Computed values

S diffusion along the [1-210] symmetric tilt boundary with a (10-12) boundary plane in hcp Ru by DFT-r2SCAN (remark: this method missed its lab check) => energy barrier for migration along [1-210] of the pair formed by S on a Ru site and a Ru vacancy 1.88 eV, energy barrier for migration along [10-1-1] of the pair formed by S on a Ru site and a Ru vacancy 2.52 eV, Em^[1-210] (S interstitial/interstitialcy) 1.02 eV, Em^[10-1-1] (S interstitial/interstitialcy) 3.39 eV